Calculations on Al(CH2CHCH2)(N(CH3)2) adsorbed on Al/Rh-terminated RhAl(110) with rev-vdW-DF2 yield a minimum bond length from adsorbed-species aluminum to surface rhodium of 2.47 Å, a shortest Al_ads–Al_surf distance of 2.72 Å, a minimum bond length from adsorbed-species carbon to surface rhodium of 2.46 Å, a minimum bond length from adsorbed-species nitrogen to surface aluminum of 2.11 Å, a longest C-C bond length in the adsorbate of 1.45 Å and an Al–C bond distance in the adsorbate of 2.07 Å.
Calculations on AlCl₃ adsorbed on the clean Rh(111) surface (coverage 1.01 per nm², intact) with r2SCAN+rVV10 (remark: at best metastable, as a reacted form is lower in r2SCAN+rVV10) yield a min. d(Al–Rh), adsorbate Al to surface Rh of 2.44 Å, a min. d(Cl–Rh), adsorbate Cl to surface Rh of 2.43 Å and a maximum adsorption-induced Al–Cl bond length change of 0.173 Å.